First-principles data

## amorphous SiO2 film surface with an areal OH density of 4.1/nm², reaction O-[C3H9Si]* + MoO2Br2 → O-MoOBr2(O[C3H9Si])* at a full inhibitor layer of (dimethylamino)trimethylsilane (bound by SiMe3(NMe2) + H* → SiC3H9* + C2H7N; 2.8 per nm²), in-plane cell area 1.45 nm², pressure of the gas 10 Pa
transition-state theory on r2SCAN+rVV10 results
remark: not checked against measurements; one patch of a glass that a learned potential made; the slab has a lower form; with estimated vibrations
log10 of the forward prefactor in s⁻¹ at 400 °C, with the adsorbed state as the initial state: 11.9
decadic logarithm of the rate coefficient in s⁻¹ for reaction out of the adsorbed state at 400 °C: 0.7

## clean Ru(0001), reaction Hf(NMe2)4 → C8H23HfN4* + H* (by C-H scission; Hf(NMe2)4 = tetrakis(dimethylamido)hafnium) at a full inhibitor layer of acetylacetone (enol) (bound by Hacac → C5H7O2* + ½ H2; 2.5 per nm²), in-plane cell area 1.57 nm², pressure of the gas 10 Pa
transition-state theory on r2SCAN+rVV10 results
remark: not checked against measurements; the inhibitors move aside, over an unknown barrier; with estimated vibrations
log10 of the forward prefactor in s⁻¹ at 250 °C, with the adsorbed state as the initial state: 8.6
decadic logarithm of the rate coefficient in s⁻¹ for reaction out of the adsorbed state at 250 °C: 0.5

## model native oxide of Cu: Cu2O(100), bridging OH coverage 5.6 per nm², reaction O-[C4H12NSi]* + HfCl4 → O-HfCl3* + [C4H12NSi]Cl at a full inhibitor layer of bis(dimethylamino)dimethylsilane (bound by SiMe2(NMe2)2 + H* → SiC4H12N* + C2H7N; 1.4 per nm²), less one molecule per cell,, in-plane cell area 1.43 nm², pressure of the gas 10 Pa
transition-state theory on r2SCAN+rVV10 results
remark: not checked against measurements; with estimated vibrations
log10 of the forward prefactor in s⁻¹ at 250 °C, with the adsorbed state as the initial state: 13.1

## clean TiN(100), reaction [C4H7O]* + Ru(chd)(CO)3 → [C4H7O]Ru(chd)(CO)2* + CO (Ru(chd)(CO)3 = tricarbonyl(1,3-cyclohexadiene)ruthenium) at a full inhibitor layer of butanal (bound by butanal → C4H7O* + ½ H2; 5.6 per nm²), less one molecule per cell,, in-plane cell area 1.78 nm², pressure of the gas 10 Pa
transition-state theory on r2SCAN+rVV10 results
remark: not checked against measurements; its electronic state is in doubt; with estimated vibrations
log10 of the forward prefactor in s⁻¹ at 250 °C, with the adsorbed state as the initial state: 11.3
decadic logarithm of the rate coefficient in s⁻¹ for reaction out of the adsorbed state at 250 °C: -12.2

## β-Si3N4(0001) surface terminated with 6.0 OH nm⁻² and 6.0 NH nm⁻², reaction O-[C3H9Si]* + MoCl5 → O-MoCl4* + [C3H9Si]Cl at a full inhibitor layer of (dimethylamino)trimethylsilane (bound by SiMe3(NMe2) + H* → SiC3H9* + C2H7N; 2.0 per nm²), less one molecule per cell,, in-plane cell area 1.50 nm², pressure of the gas 10 Pa
transition-state theory on r2SCAN+rVV10 results
remark: not checked against measurements; an unconfirmed saddle; the slab has a lower form; with estimated vibrations
log10 of the forward prefactor in s⁻¹ at 400 °C, with the adsorbed state as the initial state: 13.2
decadic logarithm of the rate coefficient in s⁻¹ for reaction out of the adsorbed state at 400 °C: -11.5

## amorphous Al2O3 with 7.2 OH per nm², reaction MoCl5 → MoCl4* + Cl* at a full inhibitor layer of acetic acid (bound by AcOH + OH* → C2H3O2* + H2O; 5.4 per nm²), 1.11 nm² cell, gas at 10 Pa
transition-state theory on r2SCAN+rVV10 results
remark: not checked against measurements; from a constrained structure, not a true saddle; one patch of a glass that a learned potential made; the reference layer relaxed to a lower form; the slab has a lower form; with estimated vibrations
log10 of the forward prefactor in s⁻¹ at 400 °C, with the adsorbed state as the initial state: 13.2
decadic logarithm of the rate coefficient in s⁻¹ for reaction out of the adsorbed state at 400 °C: -16.6

## bare W(110), reaction [S]* + Ru(EtCp)2 → EtCp* + [S]Ru(EtCp)* (Ru(EtCp)2 = bis(ethylcyclopentadienyl)ruthenium) at a full inhibitor layer of butanethiol (bound by BuSH → C4H9* + S* + ½ H2; 2.7 per nm²), 1.48 nm² cell, gas at 10 Pa
transition-state theory on r2SCAN+rVV10 results
remark: not checked against measurements; an unconfirmed saddle; with estimated vibrations
log10 of the forward prefactor in s⁻¹ at 250 °C, with the adsorbed state as the initial state: 12.6
decadic logarithm of the rate coefficient in s⁻¹ for reaction out of the adsorbed state at 250 °C: -16.2

## clean Cu(111), reaction SiMe2(tBu)(NMe2) → SiMe2(tBu)* + NMe2* (SiMe2(tBu)(NMe2) = (tert-butyl)(dimethylamino)dimethylsilane), in-plane cell area 0.88 nm², pressure of the gas 10 Pa
transition-state theory on r2SCAN+rVV10 results
remark: this method missed its lab check on sticking probabilities; with estimated vibrations
log10 of the forward prefactor in s⁻¹ at 250 °C, with the adsorbed state as the initial state: 11.7
decadic logarithm of the rate coefficient in s⁻¹ for reaction out of the adsorbed state at 250 °C: -7.6

## amorphous WO3 slab with a surface OH density of 4.1 per nm², modeling the native oxide on tungsten, reaction O-H* + RuO4 → O* and (RuO4·H)*, in-plane cell area 1.46 nm², pressure of the gas 10 Pa
transition-state theory on r2SCAN+rVV10 results
remark: this method missed its lab check on sticking probabilities; one patch of a glass that a learned potential made; with estimated vibrations
log10 of the forward prefactor in s⁻¹ at 250 °C, with the adsorbed state as the initial state: 11.6
decadic logarithm of the rate coefficient in s⁻¹ for reaction out of the adsorbed state at 250 °C: -0.2

## clean Pt(111), reaction Hf(NEtMe)4 → Hf(NEtMe)3* + NEtMe* (Hf(NEtMe)4 = tetrakis(ethylmethylamido)hafnium), in-plane cell area 1.07 nm², pressure of the gas 10 Pa
transition-state theory on r2SCAN+rVV10 results
remark: this method missed its lab check on sticking probabilities; crowded by its periodic images; its electronic state is in doubt; the saddle may be that of another motion
log10 of the forward prefactor in s⁻¹ at 250 °C, with the adsorbed state as the initial state: 14.4
decadic logarithm of the rate coefficient in s⁻¹ for reaction out of the adsorbed state at 250 °C: 8.0

## amorphous TiO2 film surface with an areal OH density of 4.1/nm², reaction O-H* + MoCl5 → O-MoCl4* + HCl at a full inhibitor layer of (dimethylamino)trimethylsilane (bound by SiMe3(NMe2) + H* → SiC3H9* + C2H7N; 3.4 per nm²), less one molecule per cell,, in-plane cell area 1.46 nm², pressure of the gas 10 Pa
transition-state theory on r2SCAN+rVV10 results
remark: not checked against measurements; one patch of a glass that a learned potential made; with estimated vibrations
log10 of the forward prefactor in s⁻¹ at 400 °C, with the adsorbed state as the initial state: 13.2
decadic logarithm of the rate coefficient in s⁻¹ for reaction out of the adsorbed state at 400 °C: 7.3

## amorphous HfO2 film surface with an areal OH density of 6.7/nm², reaction O-H* + Hf(NMe2)4 → O-Hf(NMe2)3* + HNMe2 (Hf(NMe2)4 = tetrakis(dimethylamido)hafnium) at a full inhibitor layer of trimethoxy(phenyl)silane (bound by SiPh(OMe)3 + H* → SiC8H11O2* + CH4O; 2.5 per nm²), in-plane cell area 1.19 nm², pressure of the gas 10 Pa
transition-state theory on r2SCAN+rVV10 results
remark: not checked against measurements; from a constrained structure, not a true saddle; one patch of a glass that a learned potential made; with estimated vibrations
log10 of the forward prefactor in s⁻¹ at 250 °C, with the adsorbed state as the initial state: 9.9
decadic logarithm of the rate coefficient in s⁻¹ for reaction out of the adsorbed state at 250 °C: -32.6

## NH2/OH/NH-terminated amorphous Si2N2O (1.7, 3.4 and 3.4 groups/nm², respectively), reaction N-H* + MoOCl4 → N-MoOCl3* + HCl, in-plane cell area 1.18 nm², pressure of the gas 10 Pa
transition-state theory on r2SCAN+rVV10 results
remark: this method missed its lab check on sticking probabilities; a lower path may exist; its edge-sharing tetrahedra may be unusually reactive; one patch of a glass that a learned potential made; other bonds change too; the slab has a lower form; with estimated vibrations
log10 of the forward prefactor in s⁻¹ at 250 °C, with the adsorbed state as the initial state: 11.6
decadic logarithm of the rate coefficient in s⁻¹ for reaction out of the adsorbed state at 250 °C: 3.2

## clean Mo(110), reaction Mo(CO)6 → Mo(CO)6* (between the inhibitors) at a full inhibitor layer of pyridine (bound by pyridine → C5H4N* + ½ H2; 4.6 per nm²), less one molecule per cell,, in-plane cell area 1.54 nm², pressure of the gas 10 Pa
transition-state theory on r2SCAN+rVV10 results
remark: not checked against measurements; from a constrained structure, not a true saddle; the top may be a constrained point on the way into the layer; with estimated vibrations
log10 of the forward prefactor in s⁻¹ at 250 °C, with the adsorbed state as the initial state: 10.8
decadic logarithm of the rate coefficient in s⁻¹ for reaction out of the adsorbed state at 250 °C: 12.1

## H-passivated Si(100)-2×1 with each dimer atom bonded to one H, reaction Si-H* + Ge2H6 → Si-GeH3* + GeH4, in-plane cell area 1.18 nm², pressure of the gas 10 Pa
transition-state theory on r2SCAN+rVV10 results
remark: this method missed its lab check on sticking probabilities; with estimated vibrations
log10 of the forward prefactor in s⁻¹ at 250 °C, with the adsorbed state as the initial state: 12.7
decadic logarithm of the rate coefficient in s⁻¹ for reaction out of the adsorbed state at 250 °C: -9.6